{"formula": "InGaZnO4 with an amorphous structure", "case": "Ga atom (with a share of the trapped electrons; neighbours O at 1.89, 1.93 and 1.93 Å; nearest metal In at 2.64 Å; 3.13 Å from the defect) at interstitial H (charge -1; as a hydroxyl; nearest metals Ga at 2.4 Å, Zn at 2.6 Å, In at 2.8 Å, Ga at 3.1 Å and Zn at 3.3 Å)", "xc": "HSE06 on r2SCAN geometries", "remark": "such values missed their lab check; a learned potential made the glass; metals trap two of the electrons, and in HSE06 such forms are almost never as stable as charge +1; includes a lasting rearrangement of the glass", "⁷¹Ga QCC (C_Q) [MHz]": -20.1, "quadrupolar asymmetry parameter η_Q": 0.57}